Q: What does HSE06 give for the (C_Ge–N_Ge) defect complex in Ge-I (at the measured lattice, charge -2, spin 1/2, about C1 symmetry, nucleus: Ge with 4 Ge at 2.45 to 2.48 Å, 4.32 Å from the atom with the most spin) (remark: probably depends on the cell's size; the isotropic part lacks core polarization)?
A: The germanium-73 hyperfine tensor eigenvalue closest to zero is -5.92 MHz, the intermediate-magnitude principal value of the ⁷³Ge hyperfine tensor is -6.24 MHz and the largest-magnitude principal value of the ⁷³Ge hyperfine tensor is -12.7 MHz.

Q: What does HSE06 give for Al on Ge's site next to F on O's site in alpha-quartz GeO2 (P3121) (charge +1, spin 1/2, about C1 symmetry, nucleus: Ge with 4 O at 1.73 to 1.75 Å, 4.03 Å from the atom with the most spin) (remark: HSE06, which gave the structure, may spread the hole too far; the isotropic part lacks core polarization)?
A: The germanium-73 hyperfine tensor eigenvalue closest to zero is 2.58 MHz, the intermediate-magnitude principal value of the ⁷³Ge hyperfine tensor is 2.81 MHz and the largest-magnitude principal value of the ⁷³Ge hyperfine tensor is 2.89 MHz.

Task: estimate the HSE06 result for the Cr_Si defect in zinc-blende Si₀.₅Ge₀.₅ (F4̄3m, #216) (an ordered alloy, charge -1, spin 3/2, about C3v symmetry, nucleus: Ge with 3 Si at 2.37 to 2.40 Å and 1 Cr at 2.46 Å, 2.46 Å from the atom with the most spin, mean of 3 alike) (remark: may be spin-contaminated; the isotropic part lacks core polarization).
Answer: germanium-73 hyperfine tensor eigenvalue closest to zero 27.7 MHz, intermediate-magnitude principal value of the ⁷³Ge hyperfine tensor 27.7 MHz and largest-magnitude principal value of the ⁷³Ge hyperfine tensor 35.5 MHz

Task: estimate the HSE06 result for the (Ge_Y–Hf_Y) defect complex in C-type Y₂O₃ (charge -1, spin 1/2, on the Y site with 6 O at a mean 2.28 Å and the Y site with 6 O at a mean 2.28 Å, about C1 symmetry, nucleus: Ge with 2 O at 1.91 to 1.95 Å, part of the defect and with the most spin) (remark: the isotropic part lacks core polarization).
Answer: germanium-73 hyperfine tensor eigenvalue closest to zero -21.5 MHz, intermediate-magnitude principal value of the ⁷³Ge hyperfine tensor -24.1 MHz and largest-magnitude principal value of the ⁷³Ge hyperfine tensor -110 MHz